Crystal & System & Theory & Remark & Result \\
\hline
elementary step CCCHCHO* + O* → CCCHCO* + OH* on Cu(111) & - & RPBE//rev-vdW-DF2 & not checked against measurements & energy of reaction with all species adsorbed separately 0.41 eV \\
F_O defect in a-In-Zn-O (In/Zn = 1/3) & O site with initial bond lengths O–Zn 1.95, 1.98, 2.01 Å and O–In 2.22 Å, Fermi level at the CBM, chemical potentials from ½F2 and ½O2 & r2SCAN meta-GGA & a learned potential made the glass; not checked against measurements; one site in one model & charged-state formation energy (q = +1) -0.62 eV \\
gaseous WCl2 & name: tungsten dichloride & binary-encounter-Bethe (BEB) theory on Hartree-Fock orbitals with an ωB97M-V threshold & not checked against measurements; Hartree-Fock's electronic state may differ from DFT's; a ground state's spin is unsure & electron-impact total ionization cross section (TICS) at 10 eV 0.148 Å²; electron-impact total ionization cross section (TICS) at 12 eV 0.519 Å²; electron-impact total ionization cross section (TICS) at 15 eV 1.95 Å²; electron-impact total ionization cross section (TICS) at 20 eV 4.87 Å²; electron-impact total ionization cross section (TICS) at 30 eV 8.35 Å²; electron-impact total ionization cross section (TICS) at 50 eV 10.9 Å² \\
interstitial O in amorphous In-Ga oxide (In:Ga = 2:1) & at a site where it rests at charge 0 as a peroxide ion, with O bonded to Ga at 1.98 Å, In at 2.26 Å, and O bonded to In at 2.22 Å, In at 2.24 Å & r2SCAN meta-GGA & a learned potential made the glass; not checked against measurements, and a related check on crystals missed; a single hole may be bound too weakly; one site in one model & (0/1-) charge transition level below the CBM 0.31 eV; (1-/2-) charge transition level below the CBM 0.87 eV; (0/1-) charge transition level above the VBM 1.07 eV; (1-/2-) charge transition level above the VBM 0.51 eV \\
polar o-phase (Pca21) ZrO2 (111) film with 5 layers of metal ions and vacuum on both sides & polar axis along c, 5 H2O adsorbed on each surface per 46 Å² cell & r2SCAN on r2SCAN+rVV10 geometries & the same calculation in r2SCAN+rVV10 missed its lab check; includes the effect of the field from its faces' net charge & reaction energy per H2O taken up by the bare film (negative if exothermic) -1.020 eV \\
surface-bound CH3C on the (111) facet of molybdenum & simulation cell of 1.2 nm² in the surface plane & optB88-vdW//rev-vdW-DF2 & - & average formation energy per adsorbate with respect to CH4 and H2 gases, 8.3 adsorbates/nm² 1.44 eV \\
gas-phase dissociative electron attachment e⁻ + HiPr-amd → (CH3)2CHNHC(CH3)NC(CH3)2⁻ + H & parent molecule: N,N'-diisopropylacetamidine & ωB97M-V//ωB97X-D3(BJ) & not checked against measurements & thermodynamic energy threshold E_thr at 0 K 3.68 eV \\
gas-phase reaction ZnMe(NiPr2) → ZnHMe + iPrN=CMe2 & - & ωB97M-V//PBE0-D3(BJ) & not checked against measurements & one-step activation enthalpy at 298 K 163.8 kJ/mol; Δ‡G (one step, 298 K, 1 bar) 167 kJ/mol; Δ‡G (one step, 500 K, 1 bar) 167 kJ/mol; Δ‡G (one step, 700 K, 1 bar) 168 kJ/mol \\
[Y(HPO4)(H2O)8]⁺ dissolved in water & capped square antiprismatic, singlet, ligand bound by 1 phosphoryl O, protonated at phosphoryl O; ligand, in any protonation state: phosphate & ωB97M-V/SMD//B3LYP-D4 with no outer waters & - & E_HOMO -9.814 eV; orbital energy of the possibly diffuse LUMO 0.398 eV; ΔE_solv (continuum model) -533.3 kJ/mol; dipole moment μ about the centre of mass 26.40 D \\
rhombohedral MoS2 & substitutional Ge on the Mo site, chemical potentials referenced to the elemental phases & HSE06 hybrid DFT & a hybrid suits this metal reservoir poorly; not checked against measurements & formation energy with the Fermi level at midgap 5.07 eV; thermodynamically stable charge state at E_F = E_VBM + E_g/2 -2 e; E_f(q = 0, E_F = E_VBM) 5.59 eV; E_f(q = -1, E_F = E_VBM) 5.77 eV; E_f(q = -2, E_F = E_VBM) 6.41 eV \\
an isolated pair of neutral Mg and Rb atoms & lowest electronic state found, positive if the Rb end is positive & scalar-relativistic r2SCAN & - & μ(R = 1.8 Å) 6.62 D; μ(R = 2 Å) 6.83 D; μ(R = 2.2 Å) 6.95 D; μ(R = 2.4 Å) 7.02 D; μ(R = 2.6 Å) 7.13 D; μ(R = 2.8 Å) 0.81 D \\
Pt(CO)2(NH3) + CO dissociation channel of the isolated Pt(CO)3(NH3) molecule & - & r2SCAN-D4//ωB97X-D3(BJ) & not checked against measurements & BDE at 0 K 0.95 eV \\
gas-phase reaction Ti(N(CH3)2)2Cl2 → Ti(N(CH3)2)2Cl + Cl & - & rev-vdW-DF2//PBE0-D3(BJ) & not checked against measurements & ΔH_r(T = 298 K) 462.6 kJ/mol \\
Ge(100)(2×1)-Cl, one Cl atop each dimer atom & etch step (*Ge)2(*GeCl)GeCl + Cl(g) → (*Ge)2GeCl2 + *GeCl• (Cl• breaking the Ge-Ge dimer bond), lateral cell area of 1.28 nm² & rev-vdW-DF2//r2SCAN+rVV10 & not checked against measurements; without the halogen atom's spin-orbit coupling & reaction energy referenced to the separated reactants -1.74 eV \\
Sc+Ta co-substituted HfO2 with the tetragonal P42/nmc structure (cation-site fractions: 3.12% Sc, 3.12% Ta) & fully relaxed Hf30ScTaO64 supercell, one special quasi-random structure & DFT-LDA & not checked against measurements & shortest axis of the pseudocubic unit cell 4.999 Å; intermediate pseudocubic lattice constant 5.001 Å; pseudocubic long-axis length 5.100 Å \\
otherwise uncovered Si(001)-2×1 surface, one Sn atom buried just below the reacting site & reaction H* + H* → H2(g) (recombinative desorption) at the two atoms of one dimer (Si-H and Si-H), 2.36 nm² slab cell & transition-state theory on RPBE//r2SCAN+rVV10 & r2SCAN+rVV10 missed its lab check on barriers & log10 of the rate coefficient for crossing the barrier, in s⁻¹, at 400 °C -3.5; log10 of the rate coefficient for crossing the barrier, in s⁻¹, at 600 °C 0.4; log10 of the rate coefficient for crossing the barrier, in s⁻¹, at 800 °C 2.9; log10 of the rate coefficient for crossing the barrier, in s⁻¹, at 1000 °C 4.6 \\